Formula & System & Method & Remark & O 1s XPS binding energy shift (initial-state approximation) referenced to the mean of all O sites in the defect-free film [eV] & O 1s binding energy shift in the initial-state approximation, relative to the same atom without the defect [eV] \\
\hline
non-crystalline InGaZnO4 formed by cooling at 3 kelvin per picosecond & O atom (bonded to 2 Ga and 1 Zn; 3.14 Å from the defect) at interstitial H (charge -1; as H on metal; nearest metals In at 1.9 Å, In at 2.0 Å, Ga at 2.7 Å, Ga at 2.8 Å and Zn at 3.0 Å) & r2SCAN & not checked against measurements; a learned potential made the glass; usually not the lowest form at this charge; without the cell's charged background, about 0.2 eV higher per unit of positive charge; with the core hole its sign may differ & 0.27 & 0.00 \\